[SOGGA] Ba₂Mn₃As₂O₂ (I4̄m2): mean atomic volume = 17.9 Å³/atom
[DFT-PBEsol] CuIrNi₂Al₄ (Pmm2): formation energy = -0.62 eV atom⁻¹